According to DFT (LDA), cubic CsRbCdNiF6 in F-43m ((111)-layered antiferromagnetic order) has a magnetic moment of 0.00 μB/atom.

At the HSE06+D3 level, rhombohedral CB4Cl6O in R3m (+3% shear, axes [11-20] and [0001]) shows a computed band gap of 5.39 eV.

According to DFT-HSE06, CdFeC2O6 in R-3 (spins alternating (0001) planes) has a largest spin moment on one atom of 3.711 μB.

At the rev-vdW-DF2 level, monoclinic HfZr2S2Te4 in Cm ((001) plane strained biaxially by +2.4%) shows a density of states within about 0.2 eV of the Fermi level of 0.210 states/eV per atom, an energy relative to the unstrained cell of 8.490 meV/atom and a mean in-plane stress, positive in tension of 2.066 GPa.

According to MACE-MPA-0 (machine-learned potential), tetragonal YCo2Al2 in I4/mmm has a bulk modulus of 115 GPa.

At the DFT (LDA) level, tetragonal SrMnP in P4/nmm (external pressure of 1.5 GPa) shows a magnetic moment of 0.45 μB/atom.

At the MACE-MPA-0 (machine-learned potential) level, Zr4NO in I41md shows a lowest optical phonon at the zone centre (negative if imaginary) of 45.55 cm⁻¹.

At the DFT-PBEsol level, monoclinic Mg2ZnSn3O6 in Cm shows an electron effective mass of 0.30 m_e.

At the DFT-r2SCAN level, monoclinic Ga4NP2As in Cm (+3% strain applied along the [001] axis) shows an energy relative to the unstrained cell of 7.669 meV/atom and a uniaxial stress, positive in tension of 4.502 GPa.

According to r²SCAN+rVV10, trigonal MoPtSe2Te2 in P-3m1 has a density of 8.146 g/cm³, a mean distance to the nearest neighbour of 2.623 Å, a lattice constant a of 3.640 Å, a lattice constant c of 12.51 Å and a mean distance from the Mo site to its 6 nearest neighbours of 2.747 Å.

At the DFT (LDA) level, cubic ZrIn6 in Fm-3m shows a lowest optical phonon at the zone centre (negative if imaginary) of 17.03 cm⁻¹.

At the DFT-r2SCAN level, hexagonal Lu3NiGa2In3 in P-62m shows a density of states within about 0.2 eV of the Fermi level of 0.249 states/eV per atom.